Calculated properties

With HSE06 hybrid DFT, we obtain for Br at the Se position (next to 4 Cd) in HgCd₇S₆Se₂ in P3m1, #156 (1 of 6 replaced) a calculated ε(lowest unoccupied) − ε(highest occupied) of 0.000 eV.